Compound	Theory	Remark	Result
amorphous Mg70Cu24Ag6 (at.%)	r2SCAN	a learned potential made the glass; this method failed its lab check	total thermal conductivity λ at T = 600 K 22.6 W m⁻¹ K⁻¹
amorphous HfO2–Al2O3–La2O3 (82.4 mol% HfO2, 14.7 mol% Al2O3, 2.9 mol% La2O3)	r2SCAN	a learned potential made the glass	low-frequency dielectric constant 17.024
amorphous Ge23As18Sb18Se41 (at.%)	r²SCAN+rVV10	a learned potential made the glass; this method failed its lab check; its conductivities tend to be low	Allen-Feldman thermal conductivity at 100 K 0.140 W m⁻¹ K⁻¹; Allen-Feldman thermal conductivity at 150 K 0.149 W m⁻¹ K⁻¹; Allen-Feldman thermal conductivity at 200 K 0.153 W m⁻¹ K⁻¹; Allen-Feldman thermal conductivity at 250 K 0.154 W m⁻¹ K⁻¹; Allen-Feldman thermal conductivity at 400 K 0.156 W m⁻¹ K⁻¹; Allen-Feldman thermal conductivity at 500 K 0.157 W m⁻¹ K⁻¹
amorphous SiO2–Al2O3–B2O3 (56.1 mol% SiO2, 25.9 mol% Al2O3, 18 mol% B2O3)	r²SCAN+rVV10	a learned potential made the glass; the cells have voids	harmonic specific heat at 100 K 0.276 J g⁻¹ K⁻¹; harmonic specific heat at 150 K 0.436 J g⁻¹ K⁻¹; harmonic specific heat at 200 K 0.573 J g⁻¹ K⁻¹; harmonic specific heat at 250 K 0.689 J g⁻¹ K⁻¹; harmonic specific heat at room temperature 0.787 J g⁻¹ K⁻¹; harmonic specific heat at 400 K 0.935 J g⁻¹ K⁻¹
amorphous SiO2–Y2O3–K2O–CaO (65.8 mol% SiO2, 18.4 mol% Y2O3, 8.2 mol% K2O, 7.6 mol% CaO)	r²SCAN+rVV10	a learned potential made the glass	electronic dielectric constant ε_el 2.72; ε_s 9.02
amorphous Al85Y15 oxide	r²SCAN+rVV10	a learned potential made the glass; this method failed its lab check; its conductivities tend to be low	Allen-Feldman thermal conductivity at 600 K 1.58 W m⁻¹ K⁻¹
amorphous Hf0.76Al0.14Si0.05Zr0.05O1.11N0.55	r²SCAN+rVV10	a learned potential made the glass; this method failed its lab check; its conductivities tend to be low	Allen–Feldman thermal conductivity κ_AF at room temperature 0.798 W m⁻¹ K⁻¹; D_th at room temperature 0.321 mm²/s
amorphous Al2O3–HfO2 (51.5 mol% Al2O3, 48.5 mol% HfO2)	r²SCAN+rVV10	a learned potential made the glass	site-averaged Al Born charge 2.89 e; site-averaged Hf Born charge 4.64 e; site-averaged O Born charge -2.08 e